SiH(OH)2–GeH3 + H2O (aqueous Si–Ge cleavage assisted by H3PO4, SiGe cluster model) (3 further explicit waters, etchant at 1 mol/L, an alternative to the lowest path found, associative path) was studied in ωB97M-V/SMD//B3LYP-D4 (remark: this method missed its lab check; ωB97M-V's barriers for Ge and SiGe are far above those from measured etch rates), where its effective activation Gibbs energy at 25 °C (maximum rise above the lowest preceding minimum, reactants included) equals 88.5 kJ/mol.
H3O⁺-assisted cleavage of the Hf–O bond by HF in water for the Hf(OH)F2-OHf(OH)3 cluster model of HfO2 (3 further explicit waters, etchant at 1 mol/L, its parts already together, a path on which the metal first binds the new group) was studied in r²SCAN-D4/SMD//B3LYP-D4 (remark: this method missed its lab check; the metal has fewer neighbors than in many solids, so may react far more easily than its film; the metal may hold too few waters; ωB97M-V's barriers on metals are below measured ones; forms with a further bridge, which can be much lower, were left out), where its effective activation Gibbs energy at 25 °C (maximum rise above the lowest preceding minimum, reactants included) equals 57.4 kJ/mol and its log10 of the pseudo-first-order Eyring rate constant per bond in s⁻¹ at 25 °C and 1 mol/L preassociated etchant equals 2.7.
Within ωB97M-V/SMD//B3LYP-D4, the HF-assisted hydrolysis of the Si-O bond of Si(OH)3-OH in aqueous solution (3 further explicit waters, etchant at 1 mol/L, associative path) (remark: this method missed its lab check) is found to have an effective activation Gibbs energy at 25 °C (maximum rise above the lowest preceding minimum, reactants included) of 83.1 kJ/mol, a log10(k_Eyring/s⁻¹) per bond at 25 °C with 1 mol/L etchant of -1.8 and a decimal logarithm of the second-order Eyring rate coefficient per bond in dm³ mol⁻¹ s⁻¹ at 25 °C and infinite dilution of -1.8.
the aqueous oxidation of the Si-Si bond of SiH2-SiH2 in the ring SiH2(SiH2)5 (a cluster model of amorphous silicon) by H2O2 (3 further explicit waters, etchant at 1 mol/L, multistep oxidation) was studied in LC-ωPBE-D3(BJ)/SMD//B3LYP-D4 (remark: this method missed its lab check), where its effective activation Gibbs energy at 25 °C (maximum rise above the lowest preceding minimum, reactants included) equals 150.3 kJ/mol and its log10(k_Eyring/s⁻¹) per bond at 25 °C with 1 mol/L etchant equals -13.5.
the aqueous cleavage of the Si-N bond of SiF3-N(SiH3)2 (a cluster model of silicon nitride) by acid hydrolysis with H3O⁺ (1 further explicit water, etchant at 1 mol/L, associative path) was studied in DLPNO-CCSD(T)/CBS//B3LYP-D4 plus ωB97M-V/SMD solvation (remark: this method missed its lab check; with so few waters the barrier may be far off; ωB97M-V's Si-N barriers are far below those from measured etch rates), where its effective activation Gibbs energy at 25 °C (maximum rise above the lowest preceding minimum, reactants included) equals 93.4 kJ/mol and its log10(k_Eyring/s⁻¹) per bond at 25 °C with 1 mol/L etchant equals -3.6.
Within ωB97M-V/SMD//B3LYP-D4, Si–N bond rupture upon H3PO4 attack on the silicon nitride model compound SiF3-NHSiH3 in aqueous media (2 further explicit waters, etchant at 1 mol/L, an alternative to the lowest path found, associative path) (remark: this method missed its lab check; ωB97M-V's Si-N barriers are far below those from measured etch rates) is found to have an effective activation Gibbs energy at 25 °C (maximum rise above the lowest preceding minimum, reactants included) of 48.1 kJ/mol.
Within ωB97M-V/C-PCM//B3LYP-D4, H3O⁺-assisted cleavage of the Zr–O bond by HF in water for the Zr(OH)F2-OZr(OH)3 cluster model of ZrO2 (3 further explicit waters, etchant at 1 mol/L, its parts already together, a path on which the metal first binds the new group) (remark: this method missed its lab check; the metal has fewer neighbors than in many solids, so may react far more easily than its film; the metal may hold too few waters; ωB97M-V's barriers on metals are below measured ones; forms with a further bridge, which can be much lower, were left out) is found to have an effective activation Gibbs energy at 25 °C (maximum rise above the lowest preceding minimum, reactants included) of 48.2 kJ/mol and a log10 of the pseudo-first-order Eyring rate constant per bond in s⁻¹ at 25 °C and 1 mol/L preassociated etchant of 4.4.
Within LC-ωPBE-D3(BJ)/SMD//B3LYP-D4, the aqueous cleavage of the Si-C bond of SiF3-CH2Cl (a cluster model of a low-k film, as made or after a plasma) by F⁻ (3 further explicit waters, etchant at 1 mol/L, associative path) (remark: this method missed its lab check) is found to have an effective activation Gibbs energy at 25 °C (maximum rise above the lowest preceding minimum, reactants included) of 117.1 kJ/mol and a log10(k_Eyring/s⁻¹) per bond at 25 °C with 1 mol/L etchant of -7.7.
Si-C bond breaking by HF in the water-solvated Si(OH)3-CH3 cluster model of a low-permittivity organosilicate (4 further explicit waters, etchant at 1 mol/L, a second alternative to the lowest path found, dissociative path) was studied in r²SCAN-D4/SMD//B3LYP-D4 (remark: this method missed its lab check; rough, as a constrained structure stands in for a saddle), where its effective activation Gibbs energy at 25 °C (maximum rise above the lowest preceding minimum, reactants included) equals 159.8 kJ/mol.
the aqueous cleavage of the Si-O bond of Si(OH)3-OB(OH)3⁻ (a cluster model of borosilicate glass) by HF with HCl (3 further explicit waters, etchant at 1 mol/L, its parts already together, associative path) was studied in ωB97M-V/SMD//B3LYP-D4 (remark: this method missed its lab check), where its effective activation Gibbs energy at 25 °C (maximum rise above the lowest preceding minimum, reactants included) equals 40.1 kJ/mol and its log10 of the pseudo-first-order Eyring rate constant per bond in s⁻¹ at 25 °C and 1 mol/L preassociated etchant equals 5.8.
H3O⁺-assisted cleavage of the Si–O bond by H3PO4 in water for the Si(OH)2F-OSi(OH)3 cluster model of SiO2 (3 further explicit waters, etchant at 1 mol/L, its parts already together, associative path) was studied in ωB97M-V/SMD//B3LYP-D4 (remark: this method missed its lab check), where its effective activation Gibbs energy at 25 °C (maximum rise above the lowest preceding minimum, reactants included) equals 63.5 kJ/mol and its log10 of the pseudo-first-order Eyring rate constant per bond in s⁻¹ at 25 °C and 1 mol/L preassociated etchant equals 1.7.
Within ωB97M-V/C-PCM//B3LYP-D4, Sn-O scission by HF(aq) in Sn(CH3)(OH)2-OSn(OH)2CH3 (Sn-oxo resist cluster model) (3 further explicit waters, etchant at 1 mol/L, a path on which the metal first binds the new group) (remark: this method missed its lab check; the metal has fewer neighbors than in many solids, so may react far more easily than its film; the metal may hold too few waters; ωB97M-V's barriers on metals are below measured ones; forms with a further bridge, which can be much lower, were left out) is found to have an effective activation Gibbs energy at 25 °C (maximum rise above the lowest preceding minimum, reactants included) of 27.6 kJ/mol and a log10(k_Eyring/s⁻¹) per bond at 25 °C with 1 mol/L etchant of 8.0.